{"compound": "single C atom adsorbed on W(100)", "method": "r2SCAN+rVV10", "remark": "the slab's magnetism may be an artefact", "distance to the nearest W atom (at its lowest site) [Å]": 2.17, "height above the clean surface's outermost atom (at its lowest site) [Å]": 0.59, "Bader charge (at its lowest site) [e]": -1.54, "magnitude of its Hirshfeld spin moment (at its lowest site) [μB]": 0.00}